DFT results

| Crystal | Symmetry | System | Theory | Density of states within about 0.4 eV of the Fermi level [states/eV per atom] |
|---|---|---|---|---|
| PtPd2Al | Fmmm | Pb-for-Al substitution (Pb_Al), site fraction 1/8 | r2SCAN meta-GGA | 0.531 |
| Au3Ag2In | P-6m2 | neutral In antisite on the Ag site (In_Ag), calculated in a cell of 24 atoms | vdW-DF-cx | 0.282 |